Computed values

Crystal & Space group & System & Theory & Remark & Result \\
\hline
amorphous Si3N4 with 4.3 F and 4.3 NH per nm² & - & etch step F2(g) → F (on a further H) + F (on a further N), with the surface's N-H parted, which frees HF (the first reaction of F2 near the Si-N back bond of (*N)SiF3; once the site has reacted with 2 HF), at a site with one Si that starts bonded to F at 1.57, F at 1.58, F at 1.58 and N at 1.67 Å, 1.16 nm² cell & r²SCAN+rVV10 & this method missed its lab check on barriers; another bond may react more easily; its edge-sharing tetrahedra may be unusually reactive; no saddle was found; one patch of a glass that a learned potential made; one site of one small amorphous model; the barrier from the intact adsorbed state is unknown; the surface is metastable, as it has a lower form & activation energy E$_a$ referenced to the path's starting point 0.00 eV \\
P substituting for Al at the Σ11 (113)[1-10] symmetric tilt grain boundary in L12 Al3Sc & - & one solute atom per 1.11 nm² & DFT (r2SCAN) & not checked against measurements & solute segregation energy to the energetically preferred site from a substitutional site in bulk Al$_3$Sc (negative if bound) -0.69 eV \\
SiClI$_2$(ads) → SiClI(ads) + I(ads) on TiSi(210) (Si termination, b < c < a setting) & - & - & r²SCAN+rVV10//rev-vdW-DF2 & the same calculation in rev-vdW-DF2 missed its lab check; no saddle, as the path falls straight to the products & forward barrier on the proposed reaction coordinate, measured from the adsorbed reactant 0.04 eV \\
loss of one Cl atom from adsorbed AlBr$_2$Cl to the surface, forming AlBr$_2$* and Cl*, on Al-terminated Al$_3$Ta(110) & - & - & optB88-vdW//rev-vdW-DF2 & this method puts whole depositions too far uphill & reaction energy with each species adsorbed separately 0.42 eV \\
unimolecular gas-phase decomposition of ZrCl$_2$(NH$_2$) to ZrCl$_2$ + NH$_2$ & - & - & ωB97M-V//ωB97X-D3(BJ) & not checked against measurements & dissociation energy at 0 K 4.56 eV \\
amorphous In-Ga-Zn oxide (In:Ga:Zn = 1:1:2) & - & Ga atom (bonded to 4 O; 3.10 Å from the defect) at an O vacancy holding one H (charge +1; as H on metal; the missing O was bonded to 1 In and 2 Zn; nearest metals Zn at 1.8 Å, In at 2.0 Å, Zn at 2.8 Å, Zn at 2.9 Å and Zn at 3.0 Å) & DFT (r2SCAN) & not checked against measurements; a learned potential made the glass; without the cell's charged background, about 0.2 eV higher per unit of positive charge; with the core hole its sign may differ & initial-state Ga 1s binding energy relative to the average for gallium in the defect-free film -0.12 eV; initial-state Ga 1s core-level shift (CLS) from the same atom's binding energy in the pristine structure 0.01 eV \\
the gas-phase dissociation CF2ClBr⁻ → CFClBr⁻ + F & - & - & ωB97M-V//ωB97X-D3(BJ) & not checked against measurements & D(0 K) 3.73 eV \\
trigonal NNb$_2$ & P$\bar{3}$1m, No. 162 & W diffusion by exchange with a vacancy, substitutional on the Nb site, paired with V_Nb & DFT (r2SCAN) & - & q$_{Bader}$(W) at the transition state 0.14 e; magnetic moment of W at the transition state 0.0 Bohr magnetons; relaxation volume ΔV$_{rel}$ at the transition state -1.6 Å3; closest W-N contact in the saddle-point configuration 1.99 Å; closest W-Nb contact in the saddle-point configuration 2.55 Å \\
monoclinic Al$_3$N$_4$Y & Cm, No. 8 & La substitutional on Y, chemically ordered alloy & r²SCAN with HSE06 band edges + a polaron self-interaction correction & such peaks were too low in GaN & luminescence peak if a centre of charge +1 captures an electron radiatively 2.42 eV \\
a-InGaZnO$_4$ (cooling rate 3 K/ps) & - & O atom (bonded to 3 In; 3.30 Å from the defect) at interstitial H (charge +1; as a hydroxyl; nearest metals Ga at 2.5 Å, Ga at 2.5 Å, In at 2.7 Å, In at 2.7 Å and In at 3.0 Å) & DFT (r2SCAN) & such values missed their lab check; a learned potential made the glass & ¹⁷O QCC (C_Q) 4.75 MHz; electric-field-gradient (EFG) asymmetry η 0.47 \\
polar Pca2₁ ZrO$_2$ with cation-site fractions of 6.25% La and 6.25% Ta & - & (001) film, -2% biaxial strain, Zr$_{28}$La$_2$Ta$_2$O$_{64}$ SQS cell, single domain, axis 1 = long axis, axis 3 ∥ P (fluorite reference) & DFT (LDA) & not checked against measurements & piezoelectric tensor component e$_{33}$ -1.53 C/m²; piezoelectric tensor component e$_{31}$ -0.54 C/m²; piezoelectric tensor component e$_{32}$ -1.62 C/m²; piezoelectric tensor component e$_{15}$ 0.05 C/m²; piezoelectric tensor component e$_{24}$ 1.12 C/m² \\
Si$_{0.75}$Ge$_{0.25}$ (001) 2x1, clean, fully strained to Si, in-plane strain −1.0% & - & reaction GeH4(g) → GeH3* + H* (dissociative adsorption) at the two atoms of one dimer (bare Si and bare Si), A = 2.36 nm² per surface cell & transition-state theory on HSE06-D3(BJ)//r²SCAN+rVV10 & r2SCAN+rVV10 missed its lab check on barriers; one random arrangement of the alloy & common logarithm of the barrier-crossing frequency per free site, in s⁻¹, from the gas at 1 Torr and 400 °C 3.4; common logarithm of the barrier-crossing frequency per free site, in s⁻¹, from the gas at 1 Torr and 600 °C 3.3; common logarithm of the barrier-crossing frequency per free site, in s⁻¹, from the gas at 1 Torr and 800 °C 3.3; common logarithm of the barrier-crossing frequency per free site, in s⁻¹, from the gas at 1 Torr and 1000 °C 3.4; lg(k/s⁻¹), adsorbed state → TS, at 400 °C 9.5; lg(k/s⁻¹), adsorbed state → TS, at 600 °C 10.1 \\
zinc-blende Si$_{0.5}$Ge$_{0.5}$ & - & B interstitial, ordered compound, not a random alloy, M$_{tot}$(q = 0) = 1 μB, M$_{tot}$(q = -1) = 0 μB, q = -1 in a local, not global, energy minimum & HISS & one charge is never the lowest (negative U) & mass-weighted structural difference ΔQ = (Σ m$_i$ ΔR_i²)^½ between charge states 0 and -1 3.98 amu^½ Å; largest single-atom relaxation between charge states 0 and -1 0.44 Å \\
the aqueous cleavage of the Si-O bond of Si(OH)2-O in the ring Si(OH)2O(SiH2O)2 (a cluster model of strained SiO2) by HF2⁻ & - & 3 further explicit waters, etchant at 1 mol/L, associative path & ωB97M-V/SMD//B3LYP-D4 & this method missed its lab check & gas-phase electronic term ΔE‡_gas of the Gibbs energy of activation at 25 °C -94.5 kJ mol⁻¹; contribution of implicit solvation to the free energy of activation at 25 °C 65.0 kJ mol⁻¹; zero-point energy contribution to the Gibbs free energy of activation at 25 °C 11.8 kJ mol⁻¹; thermal enthalpy contribution to the Gibbs free energy of activation at 25 °C -1.0 kJ mol⁻¹; entropic component of the activation free energy (−TΔS, 25 °C) 57.1 kJ mol⁻¹ \\
polar Pca2₁ phase of Hf$_{0.5}$Zr$_{0.5}$O$_2$ with 3.12 cat.% Ca and compensating vacancies on 1.56% of O sites & - & epitaxially strained to the (001) plane of the polar phase at 0% biaxial strain, in its own lowest-energy orientation, single Zr$_{16}$Hf$_{15}$CaO$_{63}$ SQS & r²SCAN+rVV10 & - & ECN of Ca 6.0; mean bond length around Ca 2.298 Å; ECN of Hf 6.7; mean bond length around Hf 2.129 Å; ECN of Zr 6.6; mean bond length around Zr 2.143 Å \\
freestanding (111)-oriented Hf$_{0.5}$Zr$_{0.5}$O$_2$ thin film 3 cation layers thick, cut from the ferroelectric orthorhombic Pca2_1 phase & - & clean slab, c as the polar axis, Hf layers alternating with Zr layers & HSE06 on r²SCAN+rVV10 geometries & not checked against measurements; the k-mesh can miss a band edge & ionisation energy E$_I$ on the P+ side 6.97 eV; ionization potential of the negatively polarized surface 7.92 eV; EA (positive polar face) 2.14 eV; EA (negative polar face) 3.08 eV; calculated band gap (counting any surface states) 4.8 eV \\